Calculations on an inhibitor layer of trimethoxy(propyl)silane (bound by Si(nPr)(OMe)3 → SiC6H15O3* + ½ H2) on bare Cu(111) (1.48 nm² cell, 0.7 molecules per nm²) with r2SCAN+rVV10 (remark: this layer may not form) yield a mean interatomic distance of the C-Cu bonds to the surface of 2.03 Å, a mean interatomic distance of the O-Cu bonds to the surface of 2.19 Å, a mean fragment charge (Bader) for the largest adsorbed piece of a molecule of -0.37 e and a Δμ_z of the cell relative to the uninhibited surface, with z along the outward normal and positive meaning positive end outward of 0.89 e Å.